PBEsol, with HSE06's band energies predicts that Ba2O8P2Pd (C2/m, #12) has a thermopower magnitude at an electron density of 10¹⁸ cm⁻³ from the same model of 710 uV/K and an electron density-of-states effective mass (HSE06) of 10.2 m_0.
PBEsol, with HSE06's band energies gives AlInSb2 (I-42d, #122) (carriers: electrons) a thermopower magnitude at an electron density of 10¹⁸ cm⁻³ from the same model of 140 uV/K and an electron density-of-states effective mass (HSE06) of 0.07 m_0.
PBEsol, with HSE06's band energies gives 3R-MoS2 (R3m) (carriers: electrons) a thermopower magnitude at an electron density of 10¹⁸ cm⁻³ from the same model of 560 uV/K and an electron density-of-states effective mass (HSE06) of 2.63 m_0.